Computed values

According to HSEsol, Co substituting for Rh in RhCu2 (P-3m1) (1 in 9) has a density of states within about 0.4 eV of the Fermi level of 0.357 states/eV per atom, a spin polarisation near the Fermi level of -16.78 %, a net spin moment of the cell of 4.026 μB and a largest spin moment on one atom of 2.283 μB.
According to DFT-PBEsol, an Al-for-Ga substitution (12-fold site) in Ga5 Pt1 U1 (P4/mmm) (5% Al) (remark: not the ground state) has a density of states within about 0.4 eV of the Fermi level of 0.965 states/eV per atom, a spin polarisation near the Fermi level of 40.73 % and a largest spin moment on one atom of 0.877 μB.
According to N12, a (100)-oriented Ca1 Ni2 O5 surface (Pmmn) (8.9 Å film) (remark: doubtful: the cells may be in different spin or electronic states, so their differences needn't come from the stated change) has a net moment of 0.1 μB per atom.
At the DFT-HSE06 level, a neutral Pd vacancy in RbKPdBr4 (Pmmm) (28-atom cell) (remark: doubtful) shows a theoretical widest gap near the Fermi level of 1.775 eV.
According to DFT-r2SCAN, P substituting for O (next to 1 Ni and 3 Ti) in NiTi2O5 (Cmcm) (1 in 30) has a net spin moment of the cell of 11 μB and a largest spin moment on one atom of 1.652 μB.
At the SevenNet-0 (machine-learned potential) level, a H-for-N substitution in Ga1 N2 Ti7 (Fm-3m) (1 in 8) shows a substitution energy of 2.8 eV.
According to DFT-HSE06, a (0001)-oriented Pd2 Sn3 surface (P6_3/mmc) (13.0 Å film) has a work function of 3.9 eV.
At the DFT-HSE06 level, Al54 Ir17 Ta1 (R3m) shows a density of states within about 0.4 eV of the Fermi level of 0.134 states/eV per atom.
According to MACE-MPA-0 (machine-learned potential), a (100)-oriented Ga2 La1 Pt1 surface (Cmcm) (8.7 Å film) has a surface energy of 1.0 J/m².
According to DFT-PBEsol, Pt substituting for Al in FeAl (Pm-3m) (1 in 16) has a lattice constant a of 2.851 Å, a mean distance from the doped site to its 8 nearest neighbours of 2.500 Å and a change in volume per atom of 0.662 %.
At the DFT (LDA) level, a (10-10)-oriented In1 Sb1 Se2 surface (R-3m) (12.0 Å film) shows an ionization potential of 4.8 eV.
According to SOGGA, an Au-for-Zn substitution (site 1 of 2) in Ag6 Sr1 Zn6 (C2/m) (1 in 12) has a density of states within about 0.4 eV of the Fermi level of 0.339 states/eV per atom.